DFT results

Task: estimate the r²SCAN + spin-orbit coupling result for positive charge carriers (holes) in CuMgInTe<sub>3</sub> (space group Cm, #8) (remark: The undoped crystal's own electrons and holes change the coefficient by 10 μV/K or more up to 10¹⁸ per cm³ at 900 K, and the second set's often at heavier doping and lower temperature too. Those values hang on the gap, and on giving electrons and holes the same relaxation time. r2SCAN usually makes a gap too narrow. HSE06 gives these bands a gap of 1.24 eV).
Answer: S at carrier concentration 1e+18 cm⁻³ and T = 600 K 580 μV/K, S at carrier concentration 1e+19 cm⁻³ and T = 600 K 385 μV/K, S at carrier concentration 1e+20 cm⁻³ and T = 600 K 209 μV/K and S at carrier concentration 1e+21 cm⁻³ and T = 600 K 71 μV/K